| Crystal | System | Functional | Remark | Result |
|---|---|---|---|---|
| amorphous In-Ga-Zn oxide (In:Ga:Zn = 2:1:2) | In atom (bonded to 5 O; 3.59 Å from the defect) at an O vacancy (charge 0; the missing O was bonded to 1 Ga and 3 Zn; nearest metals Zn at 1.2 Å, Ga at 1.9 Å, Zn at 2.3 Å, Zn at 2.6 Å and Zn at 3.6 Å) | HSE06 on r²SCAN geometries | such values missed their lab check, which had only other elements; a learned potential made the glass | ¹¹⁵In C_Q 173 MHz |
| InGaZnO$_4$ with an amorphous structure | In atom (bonded to 6 O; 3.56 Å from the defect) at interstitial H (charge +1; as a hydroxyl; nearest metals Ga at 2.6 Å, In at 2.7 Å, In at 2.7 Å, Ga at 3.0 Å and Zn at 3.4 Å) | DFT (r2SCAN) | such values missed their lab check, which had only other elements; a learned potential made the glass; includes a lasting rearrangement of the glass | ¹¹⁵In C_Q 80 MHz; asymmetry parameter η of the electric field gradient tensor 0.71 |
| amorphous ternary oxide containing indium and zinc in a mole ratio of 5 to 1 | In atom (bonded to 5 O; 3.84 Å from the defect) at interstitial H (charge -1; as a hydroxyl; nearest metals Zn at 2.5 Å, Zn at 2.7 Å, In at 2.8 Å, In at 2.8 Å and In at 2.9 Å) | HSE06 on r²SCAN geometries | such values missed their lab check, which had only other elements; a learned potential made the glass; it may ionize in a larger cell; metals trap two of the electrons, and in HSE06 such forms are almost never as stable as charge +1; the sign means little, as η is near 1 | ¹¹⁵In C_Q 151 MHz |
| amorphous 5:1:6 indium-gallium-zinc oxide | In atom (bonded to 6 O; 3.24 Å from the defect) at an O vacancy with one H 3.3 Å away (charge -1; as H on metal; the missing O was bonded to 2 In and 2 Zn; the metals nearest to the vacant site are In at 1.6 Å, Zn at 1.8 Å, Zn at 2.0 Å, Zn at 2.3 Å and Zn at 3.6 Å) | LAK on r²SCAN geometries | such values missed their lab check, which had only other elements; a learned potential made the glass; it may ionize in a larger cell; metals trap two of the electrons, and in HSE06 such forms are almost never as stable as charge +1 | ¹¹⁵In C_Q -127 MHz |
| amorphous ternary oxide containing indium and gallium in a mole ratio of 3 to 1 | In atom (bonded to 7 O at 2.15 to 2.46 Å), defect-free, quenched sample 7 | DFT (r2SCAN) | such values missed their lab check, which had only other elements; a learned potential made the glass | ¹¹⁵In C_Q 149 MHz; asymmetry parameter η of the electric field gradient tensor 0.79 |
| amorphous ternary oxide containing indium and zinc in a mole ratio of 1 to 5 | In atom (with a share of the trapped electrons; neighbours O at 2.08, 2.16 and 2.24 Å; nearest metal Zn at 2.68 Å; 1.25 Å from the defect) at an O vacancy (charge 0; the missing O was bonded to 2 In and 2 Zn; nearest metals In at 1.2 Å, Zn at 2.0 Å, In at 2.5 Å, Zn at 2.7 Å and Zn at 3.6 Å) | HSE06 on r²SCAN geometries | such values missed their lab check, which had only other elements; a learned potential made the glass | ¹¹⁵In C_Q 283 MHz; asymmetry parameter η of the electric field gradient tensor 0.83 |
| amorphous In-Ga oxide (In:Ga = 2:1) | In atom (bonded to 7 O; to 6 O without the defect; 3.04 Å from the defect) at an O vacancy (charge +2; the missing O was bonded to 2 In and 1 Ga; nearest metals Ga at 2.0 Å, In at 2.3 Å, In at 2.5 Å, Ga at 2.7 Å and In at 3.0 Å) | DFT (r2SCAN) | such values missed their lab check, which had only other elements; a learned potential made the glass | ¹¹⁵In C_Q -213 MHz; asymmetry parameter η of the electric field gradient tensor 0.27 |
| amorphous 10:1:1 indium-gallium-zinc oxide | In atom (bonded to 6 O at 2.10 to 2.50 Å), defect-free, quenched sample 5 | HSE06 on r²SCAN geometries | such values missed their lab check, which had only other elements; a learned potential made the glass | ¹¹⁵In C_Q -232 MHz |
| amorphous 4:1:1 indium-gallium-zinc oxide | In atom (bonded to 5 O; 2.43 Å from the defect) at interstitial H (charge -1; as a hydroxyl; nearest metals In at 2.4 Å, Ga at 2.5 Å, In at 2.5 Å, In at 2.6 Å and Zn at 2.7 Å) | HSE06 on r²SCAN geometries | such values missed their lab check, which had only other elements; a learned potential made the glass; it may ionize in a larger cell; metals trap two of the electrons, and in HSE06 such forms are almost never as stable as charge +1; includes a lasting rearrangement of the glass | ¹¹⁵In C_Q -184 MHz |
| amorphous ternary oxide containing indium and zinc in a mole ratio of 2 to 1 | In atom (bonded to 5 O; 2.53 Å from the defect) at an O vacancy with one H 3.8 Å away (charge -1; as H on metal; the missing O was bonded to 3 In and 1 Zn; the metals nearest to the vacant site are Zn at 1.8 Å, In at 1.8 Å, In at 2.2 Å, Zn at 2.9 Å and In at 3.2 Å) | LAK on r²SCAN geometries | such values missed their lab check, which had only other elements; a learned potential made the glass; it may ionize in a larger cell; metals trap two of the electrons, and in HSE06 such forms are almost never as stable as charge +1; the sign means little, as η is near 1 | ¹¹⁵In C_Q 69 MHz |
| amorphous ternary oxide containing indium and gallium in a mole ratio of 1 to 5 | In atom (bonded to 5 O; 2.59 Å from the defect) at interstitial H (charge -1; as a hydroxyl; nearest metals Ga at 2.4 Å, Ga at 2.5 Å, In at 2.6 Å, Ga at 3.0 Å and Ga at 3.1 Å) | HSE06 on r²SCAN geometries | such values missed their lab check, which had only other elements; a learned potential made the glass; metals trap two of the electrons, and in HSE06 such forms are almost never as stable as charge +1 | ¹¹⁵In C_Q -255 MHz |
| amorphous 1:1:2 indium-gallium-zinc oxide | In atom (bonded to 4 O; 3.97 Å from the defect) at an O vacancy (charge 0; the missing O was bonded to 2 In and 1 Ga; nearest metals Ga at 1.5 Å, In at 1.7 Å, In at 2.2 Å, Ga at 3.3 Å and Ga at 3.5 Å) | LAK on r²SCAN geometries | such values missed their lab check, which had only other elements; a learned potential made the glass | ¹¹⁵In C_Q 269 MHz |
| amorphous 3:1:1 indium-gallium-zinc oxide | In atom (bonded to 6 O at 2.08 to 2.50 Å), defect-free, quenched sample 6 | HSE06 on r²SCAN geometries | such values missed their lab check, which had only other elements; a learned potential made the glass | ¹¹⁵In C_Q -193 MHz |
| amorphous 1:2:1 indium-gallium-zinc oxide | In atom (bonded to 5 O; to 6 O without the defect; 2.41 Å from the defect) at an O vacancy (charge +2; the missing O was bonded to 2 In and 1 Ga; nearest metals Ga at 2.4 Å, In at 2.4 Å, In at 2.4 Å, Zn at 3.0 Å and In at 3.6 Å) | DFT (r2SCAN) | such values missed their lab check, which had only other elements; a learned potential made the glass | ¹¹⁵In C_Q 96 MHz; asymmetry parameter η of the electric field gradient tensor 0.66 |
| amorphous ternary oxide containing indium and gallium in a mole ratio of 1 to 1 | In atom (bonded to 6 O; 3.92 Å from the defect) at interstitial H (charge -1; as a hydroxyl; nearest metals Ga at 2.3 Å, In at 2.6 Å, In at 2.7 Å, Ga at 2.7 Å and Ga at 2.7 Å) | LAK on r²SCAN geometries | such values missed their lab check, which had only other elements; a learned potential made the glass; metals trap two of the electrons, and in HSE06 such forms are almost never as stable as charge +1; includes a lasting rearrangement of the glass | ¹¹⁵In C_Q 127 MHz |
| amorphous 3:2:1 indium-gallium-zinc oxide | In atom (bonded to 5 O at 2.08 to 2.23 Å), defect-free, quenched sample 5 | HSE06 on r²SCAN geometries | such values missed their lab check, which had only other elements; a learned potential made the glass; the sign means little, as η is near 1 | ¹¹⁵In C_Q 234 MHz |